We ran r2SCAN+rVV10 on Tl2WCl8 (space group C2/m, #12) and found that its cell volume per atom is 30.6 A^3/atom.
When C7H11KO9S (space group P-1, #2) is calculated with r2SCAN+rVV10, the mh* along b is 5.8 m_0.